DFT results

PBEsol on r2SCAN geometries predicts that Zn on W's site in amorphous W64B20N16 (mean over sites) (remark: not checked against measurements; a learned potential made the glass; only 1 site gave a value; sites were chosen for an easy hop of the host's atom) has an attractive interaction energy with a neighbouring W vacancy (negative if repulsive) of 0.40 eV, a hopping barrier to a neighbouring vacant W site of 0.14 eV and an excess activation energy of vacancy-mediated hopping over W's own (hop barrier difference less vacancy binding) of -0.96 eV.
PBEsol on r2SCAN geometries predicts that rhenium in place of an tungsten atom in amorphous W₆₄B₂₀N₁₆ (mean over sites) (remark: not checked against measurements; a learned potential made the glass; sites were chosen for an easy hop of the host's atom) has an attractive interaction energy with a neighbouring W vacancy (negative if repulsive) of -0.29 eV, a hopping barrier to a neighbouring vacant W site of 0.62 eV and an excess activation energy of vacancy-mediated hopping over W's own (hop barrier difference less vacancy binding) of 0.17 eV.
RPBE on r2SCAN geometries predicts that aluminum in place of an tungsten atom in amorphous W₃₉Si₂₃N₃₈ (mean over sites) (remark: not checked against measurements; a learned potential made the glass; some hops don't start from their lowest state; sites were chosen for an easy hop of the host's atom) has an attractive interaction energy with a neighbouring W vacancy (negative if repulsive) of 0.16 eV and an excess activation energy of vacancy-mediated hopping over W's own (hop barrier difference less vacancy binding) of -1.07 eV.